DFT results

When Zr2Ga in I4/mcm is calculated with OFR2, the lattice constant a is 6.676 Å and the lattice constant c is 5.400 Å. Experimentally, it has a = 6.712, c = 5.443 Å (CuAl2 type).